Calculated properties

interstitial Zn atom in organosilicate glass (SiCOH) with one methyl per three Si atoms, charge q = 0, average of all cells by r²SCAN (remark: not checked against measurements; the glass is a bond-switching model) -> barrier to migrate 10 Å from its lowest site 0.61 eV
an O vacancy in amorphous In-Ga-Zn oxide (In:Ga:Zn = 1:2:1), 171-atom sample no. 4 by HISS (remark: a learned potential made the glass; not checked against measurements) -> transition level below conduction band (+2/0, between each charge's most stable site) -0.07 eV